[DFT (r2SCAN)] ordered Cs1.5Rb0.5Te (P-4m2, no. 115), +1.5% biaxial strain in (001), no Poisson relaxation (remark: without LO-TO splitting): highest phonon wavenumber at q = 0 (without LO–TO splitting) = 75 cm^-1
[DFT (PBEsol)] NbTi3Sb2P2 (P3m1, no. 156): bulk modulus K = 132 GPa
[GFN1-xTB (tight binding)] Sn2Ge5Pb (R3m, no. 160): cell volume per atom = 29 Å3/atom
[rev-vdW-DF2] LaRh2Si2N (I4/mmm, no. 139), (100)-plane biaxial strain: +3%: calculated band gap Eg = 0.0 eV
[DFT (PBEsol)] ordered CdTe0.75Se0.25 (P-43m, no. 215): maximum zone-centre vibrational frequency of the computational cell = 165.9 cm^-1, ΔE_mix vs. F-43m CdTe and F-43m CdSe = 9.787 meV atom⁻¹
[PET-OMat-S (machine-learned potential)] NbRu5Al4 (P4/mmm, no. 123): lowest optical phonon frequency at Γ (imaginary shown as negative) = 72.08 cm^-1
[r2SCAN+rVV10] tetradymite (Bi2Te2S) (R-3m, no. 166): a-axis length = 4.257 Å, unit-cell parameter c = 30.43 Å, density ρ = 7.357 g/cc, mean distance to the closest neighbouring atom = 3.016 Å, min. Bi–1NN distance = 3.006 Å, maximum first-shell Bi–neighbour separation r_max = 3.031 Å; vs experiment: a = 4.238, c = 29.589 Å (tetradymite), density = 7.3 g/cm³ (tetradymite, natural mineral)
[hybrid DFT (HSE06)] ordered Hf0.2Zr0.8Se2 (P-3m1, no. 164), uniaxially strained by +1% along [11-20]: calculated band gap Eg = 1.0 eV
[hybrid DFT (HSE06)] AsPO4 (Cmcm, no. 63): calculated band gap Eg = 5.1 eV
[PET-OMat-S (machine-learned potential)] MgZn2WAs4 (I-42m): bulk modulus K = 55 GPa
[r2SCANh] GaAl6P4As3 (R3m, no. 160), (11-20)-plane biaxial strain: -1%: calculated direct band gap = 2.528 eV
[SG4] Y2Zn3Al (Cm, no. 8): density of electronic states g(E) within roughly 0.2 eV on either side of the Fermi level = 0.556 states/eV per atom
[r2SCAN+D3(BJ)] GaSBr (C2/m, no. 12): ΔEf = -1.0 eV atom⁻¹
[MACE-MPA-0 (machine-learned potential)] Ba4P2S (Cmce, no. 64): ΔEf = -1.1 eV atom⁻¹
[DFT (r2SCAN)] platinous sulfide (PtS) (P4_2/mmc, no. 131), (100)-plane biaxial strain: -4.5% (remark: without LO-TO splitting): highest phonon wavenumber at q = 0 (without LO–TO splitting) = 530 cm^-1
[rVV10] Ti6PdSn (Pm-3, no. 200): density of electronic states g(E) within roughly 0.2 eV on either side of the Fermi level = 1.219 states/eV per atom
[DFT (LDA)] Cs2Al2As2S (C2/m, no. 12), pressure: 8 GPa: lowest optical phonon frequency at Γ (imaginary shown as negative) = 57.18 cm^-1
[r2SCAN+D3(BJ)] NbSn3S8 (P-3m1): cell volume per atom = 23 Å3/atom
[r2SCAN+D3(BJ)] RbCaH2F (P4/mmm, no. 123): cell volume per atom = 18 Å3/atom
[PET-OMAD-S (machine-learned potential)] ordered Ga0.375Al0.625 (Cmmm, no. 65): ΔEf = 0.0 eV atom⁻¹
[PET-MAD-S 1.6 (machine-learned potential)] Na2BaS2 (P-3m1): lowest optical phonon frequency at Γ (imaginary shown as negative) = 106.2 cm^-1, Tr(κL)/3 at room temperature = 3.785 W/(m·K), lattice thermal conductivity perpendicular to the c axis at room temperature = 4.144 W/(m·K), c-axis κ_lat at room temperature = 3.067 W/(m·K), direction-averaged lattice contribution to the thermal conductivity at room temperature with every element isotopically pure = 3.796 W/(m·K)
[DFT (LDA)] Na2LiTlI4 (Cmmm, no. 65): cell volume per atom = 31 Å3/atom
[hybrid DFT (HSE06)] Mo3B4 (Immm): lowest optical phonon frequency at Γ (imaginary shown as negative) = 16.85 cm^-1
[hybrid DFT (HSE06)] BaPtPb3 (I4mm, no. 107): lowest optical phonon frequency at Γ (imaginary shown as negative) = 40.82 cm^-1